DFT results

With r²SCAN, we obtain for the C–As complex (Cᵢ–As_C) in cubic diamond (carbon) (charge +2, C1 but nearly Cs symmetry, local vibrational mode: the 3rd highest of 3 found about its light atoms, mostly of atoms other than the defect's C) a harmonic vibrational wavenumber of 1458 cm⁻¹.
Calculations on the band of the bend of OH bonded to Hf and Si (the lower in wavenumber of 2 such; one mode per cell) at the reacting site before the step Hf-O-H* + GaMe3 → Hf-O-GaMe2* + CH4 (earlier: HfCl4 binds at O-H and loses Cl as HCl, then H2O replaces the grafted group's Cl with OH, releasing HCl (three times)) on α-cristobalite SiO₂(101) surface with 4.9 single silanol groups per nm² (slab model with a cell area of 1.6 nm²) with rev-vdW-DF2 (remark: such values missed their lab check in r2SCAN+rVV10; less sure, as it couples to atoms that were held) yield an ω_harm of 499 cm⁻¹.
With GGA-PBEsol, we obtain for the band of the C-C stretch of CH bonded to two C and Ru (the lower in wavenumber of 2 such; one mode per cell) at the reacting site after the step RuCp2 → Ru(C5H5)* + C5H5* on Cu(111) with no preadsorbed species (slab model with a cell area of 0.9 nm²) (remark: such values missed their lab check in r2SCAN+rVV10; the product may have lower forms) an ω_harm of 1105 cm⁻¹.
With r2SCAN+rVV10, we obtain for the band of the Hf-Cl stretch of Cl bonded to Hf (one mode per cell) at the reacting site after the step HfCl4 → HfCl3* + Cl* on bare InP(110) (slab model with a cell area of 1.5 nm²) (remark: noisy force constants; the product may have lower forms) an ω_harm of 409 cm⁻¹.
With rev-vdW-DF2, we obtain for the band of the Si-H stretch of SiH bonded to three Si (2 modes per cell) at the reacting site after the step O-H* + O-MoO2Cl* → (O)2MoO2* + HCl (earlier: MoO2Cl2 binds at O-H and loses Cl as HCl) on Si(100)-(2×1), with one OH and one H on each dimer, and every OH on the same side of the row (1.2 nm² cell) (remark: the product may have lower forms) an intensity-weighted mean harmonic frequency of 2103 cm⁻¹.
With GGA-PBEsol, we obtain for the band of the bend of OH bonded to two Al (the higher in wavenumber of 2 such; 2 modes per cell) at the reacting site after the step O-H* + HfBr4 → O-HfBr3* + HBr on hydroxylated α-Al2O3(0001), with 15.3 bridging OH per nm² (1.4 nm² cell) (remark: such values missed their lab check in r2SCAN+rVV10; the product may have lower forms) an intensity-weighted mean harmonic frequency of 922 cm⁻¹.
With r2SCAN+rVV10, we obtain for the band of the bend of CH bonded to two C and N (mixed with the rock of CH3 bonded to C; the lower in wavenumber of 2 such; 2 modes per cell) at the reacting site after the step SiH3(NiPr2) → SiH3* + NiPr2* on Ru(0001) with no preadsorbed species (slab model with a cell area of 1.0 nm²) (remark: such values missed their lab check in r2SCAN+rVV10; the product may have lower forms) an intensity-weighted mean harmonic frequency of 1251 cm⁻¹.
Calculations on the band of the torsion of CH3 bonded to N (the 3rd highest in wavenumber of 3 such; one mode per cell) at the reacting site after the step SiMe2(NMe2)2 → SiMe2(NMe2)* + NMe2* on bare m-HfO₂(-111) (slab model with a cell area of 1.3 nm²) with rev-vdW-DF2 (remark: such values missed their lab check in r2SCAN+rVV10; the product may have lower forms; less sure, as it couples to atoms that were held) yield an ω_harm of 292 cm⁻¹.
With PBEsol at r2SCAN's lattice, we obtain for Sc on Al's site next to interstitial N in wurtzite AlN [P63mc] (charge +2, C1 but nearly Cs symmetry, local vibrational mode: the only one, mainly a stretch of N-N) a harmonic vibrational wavenumber of 1758 cm⁻¹.
Calculations on the band of the rock of BH2 bonded to two Ge (mixed with the twist of BH2 bonded to two Ge; one mode per cell) at the reacting site after the step B2H6(g) → BH3* + BH3(g) (at two bonded surface atoms (bare Ge and bare Ge)) on otherwise H-passivated (110) surface of Ge (slab model with a cell area of 1.4 nm²) with r2SCAN+rVV10 (remark: the product may have lower forms) yield an ω_harm of 619 cm⁻¹ and a vibrational wavenumber in the harmonic approximation with hydrogen exchanged for deuterium of 466 cm⁻¹.
Calculations on the C–Al complex (C_O–Al_Hf) in hafnium zirconate [Pc] (polar orthorhombic phase, Hf and Zr in alternate (001) planes, charge +3, at a 3-fold site of O, C1 symmetry, local vibrational mode: the 3rd highest of 3) with RPBE at r2SCAN's lattice (remark: its lab check passed, but had no case like this; may lie within the host's longitudinal optical band) yield a harmonic vibrational wavenumber of 792 cm⁻¹.
With PBEsol at r2SCAN's lattice, we obtain for the H–As complex (Hᵢ–As_B) in c-boron monoarsenide (charge +1, C3v symmetry, local vibrational mode: the highest of 2, mainly a stretch of As-H) (remark: the cell may be too small) an ω_harm (64-site cell, 1 k-point) of 1909 cm⁻¹.
Calculations on the band of the Ga-O stretch of OH bonded to Ga (the higher in wavenumber of 2 such; one mode per cell) at the reacting site before the step O-H* + TiCl4 → O-TiCl3* + HCl on a-InGaZnO₄ with 6.9 surface OH sites per nm² (slab model with a cell area of 1.2 nm²) with rev-vdW-DF2 (remark: such values missed their lab check in r2SCAN+rVV10; one small patch, and a learned potential made the glass) yield an ω_harm of 641 cm⁻¹.
With PBEsol at r2SCAN's lattice, we obtain for the Si–Hf complex (Si_Zr–Hf_Zr) in baddeleyite (zirconium(IV) oxide) (charge -1, C1 symmetry, local vibrational mode: the 2nd highest of 2, mainly a stretch of O-Si) (remark: its lab check passed, but had no case like this; may lie within the host's longitudinal optical band) a harmonic vibrational wavenumber of 802 cm⁻¹.
Calculations on the band of the antisymmetric C-H stretch of CH3 bonded to Si (6 modes per cell) at the reacting site after the step O-H* + SiMe3(NMe2) → O-SiMe3* + HNMe2 on TiN(111), with a full layer of O in the places of the next N, and H on one O in three (0.9 nm² cell) with GGA-PBEsol (remark: such values missed their lab check in r2SCAN+rVV10; an idealized termination; the product may have lower forms) yield an intensity-weighted mean harmonic frequency of 3041 cm⁻¹.
With rev-vdW-DF2, we obtain for the band of the antisymmetric deformation of CH3 bonded to Al and Mo (the lower in wavenumber of 2 such; one mode per cell) at the reacting site after the step AlHMe2 → AlMe2* + H* on bare Mo(110) (1.1 nm² cell) (remark: such values missed their lab check in r2SCAN+rVV10; the product may have lower forms) an ω_harm of 1286 cm⁻¹.
Calculations on the band of the skeletal bend at CH bonded to two C (mixed with the bend of CH bonded to two C; the higher in wavenumber of 2 such; one mode per cell) at the reacting site after the step RuCp2 → Ru(C5H5)* + C5H5* on Al(111) with no preadsorbed species (slab model with a cell area of 1.1 nm²) with r2SCAN+rVV10 (remark: such values missed their lab check in r2SCAN+rVV10; the product may have lower forms) yield an ω_harm of 838 cm⁻¹.
Calculations on the band of the antisymmetric Ru-C stretch of CH bonded to two C and Ru (mixed with the skeletal bend at CH bonded to two C and Ru; 2 modes per cell) at the reacting site after the step RuCp2 → Ru(C5H5)* + C5H5* on Rh(111) with no preadsorbed species (slab model with a cell area of 1.0 nm²) with rev-vdW-DF2 (remark: such values missed their lab check in r2SCAN+rVV10; the product may have lower forms) yield an intensity-weighted mean harmonic frequency of 319 cm⁻¹.
With PBEsol at r2SCAN's lattice, we obtain for the vacancy–Si complex (Vac_O–Si_Y) in C-type yttrium sesquioxide (charge +2, C1 symmetry, local vibrational mode: the 2nd highest of 4) (remark: its lab check passed, but had no case like this) a harmonic vibrational wavenumber of 753 cm⁻¹.
Calculations on the vacancy–Al complex (Vac_C–Al_Si) in 4H-carborundum (4H polytype, charge -2, Cs symmetry, local vibrational mode: the 2nd highest of 3, mostly of atoms other than the defect's Al, in a phonon gap) with PBEsol at r2SCAN's lattice (remark: its lab check passed, but had no case like this) yield a harmonic vibrational wavenumber of 666 cm⁻¹.
With r2SCAN+rVV10, we obtain for a gain peak (mostly the C-H stretch of CH2 bonded to two C; the higher in wavenumber of 2 such) in the infrared difference spectrum (after less before, reacting groups only, field normal to the surface, 20 cm-1 line width) of the step Ru(EtCp)2 → C14H17Ru* + H* (Ru(EtCp)2 dissociates at a C-H bond of an ethyl's CH3) on p(2×2)-O on Ir(111) at a quarter monolayer in fcc hollows (slab model with a cell area of 1.0 nm²) (remark: such values missed their lab check in r2SCAN+rVV10; the product may have lower forms) an ω_harm of 2825 cm⁻¹.
Calculations on the H–Na complex (Hᵢ–Na_Ca) in calcium difluoride [Fm-3m] (charge 0, C2v symmetry, local vibrational mode: the 4th highest of 4, mostly of atoms other than the defect's H and Na) with r²SCAN yield a harmonic vibrational wavenumber of 667 cm⁻¹.
Calculations on H in an interstitial position (Hᵢ) in cuprite red copper oxide (charge +1, Cs symmetry, local vibrational mode: the 2nd highest of 6 found about its light atoms, a bend or wag of H across its bond to O) with r²SCAN (remark: the structure may be metastable in r2SCAN) yield a harmonic vibrational wavenumber of 883 cm⁻¹ and an ω_harm (¹⁶O→¹⁸O, one O at 0.98 Å from defect H) of 880 cm⁻¹.
Calculations on a gain peak (mostly the antisymmetric C-H stretch of CH3 bonded to Si) in the infrared difference spectrum (after less before, reacting groups only, field normal to the surface, 20 cm-1 line width) of the step O-H* + SiMe3(NMe2) → O-SiMe3* + HNMe2 on saturated GaAs(110) with one Ga–OH bond per topmost Ga and one As–H bond per topmost As (slab model with a cell area of 1.4 nm²) with r2SCAN+rVV10 (remark: the product may have lower forms) yield an ω_harm of 3091 cm⁻¹.
With r²SCAN, we obtain for the H–C complex (Hᵢ–C_As) in aluminium arsenide (charge 0, C3v symmetry, local vibrational mode: the highest of 9, mainly a stretch of C-H) a harmonic vibrational wavenumber of 2692 cm⁻¹, an ω_harm (64-site cell, 1 k-point) of 2716 cm⁻¹, a harmonic frequency with the defect's H replaced by D of 1971 cm⁻¹ and an ω_harm (¹²C → ¹³C at the defect's C) of 2685 cm⁻¹.
With rev-vdW-DF2, we obtain for the band of the P-P stretch of PH2 bonded to P (one mode per cell) at the reacting site after the step PH3(g) + H* → PH2* + H2(g) (at a surface P atom; with one H on each dimer) on In₀.₅Ga₀.₅P(001)-(2×2) surface covered by H (slab model with a cell area of 1.3 nm²) (remark: the product may have lower forms) an ω_harm of 446 cm⁻¹.
With RPBE at r2SCAN's lattice, we obtain for N on O's site next to a vacancy of Zn in wurtzite ZnO [P63mc] (charge +1, C1 symmetry, local vibrational mode: the highest of 3, mainly a stretch of O-N) (remark: its lab check passed, but had no case like this; the defect's name may not fit its relaxed structure) a harmonic vibrational wavenumber of 1402 cm⁻¹.
Calculations on the band of the scissor of NH2 bonded to Hf and Si (mixed with the scissor of NH2 bonded to Hf; 3 modes per cell) at the reacting site after the step N-HfCl2(NH2)* + NH3 → N-HfCl(NH2)2* + HCl (earlier: HfCl4 binds at N-H and loses Cl as HCl, then NH3 replaces the grafted group's Cl with NH2, releasing HCl) on (0001)-oriented β-Si₃N₄ with 6.0 NH₂ and 6.0 NH surface species per nm² (slab model with a cell area of 1.5 nm²) with GGA-PBEsol (remark: such values missed their lab check in r2SCAN+rVV10; the product may have lower forms) yield an intensity-weighted mean harmonic frequency of 1499 cm⁻¹.
With rev-vdW-DF2, we obtain for the band of the antisymmetric Hf-O stretch of O bonded to Hf and three La (mixed with the antisymmetric La-O stretch of O bonded to Hf and three La; one mode per cell) at the reacting site after the step O-H* + O-HfCl3* → (O)2HfCl2* + HCl (earlier: HfCl4 binds at O-H and loses Cl as HCl) on hydroxyl-covered (0001) facet of hexagonal-phase La₂O₃ (10.0 OH/nm²) (slab model with a cell area of 1.2 nm²) (remark: such values missed their lab check in r2SCAN+rVV10; one of several forms of this termination; the product may have lower forms; less sure, as it couples to atoms that were held) an ω_harm of 515 cm⁻¹.
Calculations on the band of the bend of CH bonded to two C and Ru (mixed with the C-C stretch of CH bonded to two C and Ru; the highest in wavenumber of 6 such; 2 modes per cell) at the reacting site after the step RuCp2 → Ru(C5H5)* + C5H5* on W(110) with no preadsorbed species (slab model with a cell area of 1.1 nm²) with GGA-PBEsol (remark: such values missed their lab check in r2SCAN+rVV10; the product may have lower forms) yield an intensity-weighted mean harmonic frequency of 1405 cm⁻¹.
Calculations on Si on Ga's site next to Zn on Ga's site in β-Ga2O3 [C2/m] (charge +1, at a 4-fold site of Ga, C1 symmetry, local vibrational mode: the 2nd highest of 4, mainly a stretch of O-Si) with PBEsol at r2SCAN's lattice (remark: its lab check passed, but had no case like this) yield a harmonic vibrational wavenumber of 846 cm⁻¹.
With r²SCAN, we obtain for a N-for-O substitution (N_O) in bixbyite scandium sesquioxide (charge +4, C1 symmetry, local vibrational mode: the highest of 2) (remark: its lab check passed, but had no case like this) a harmonic vibrational wavenumber of 1097 cm⁻¹ and a localised-mode wavenumber in the harmonic approximation for ¹⁵N rather than ¹⁴N on the defect's N site of 1076 cm⁻¹.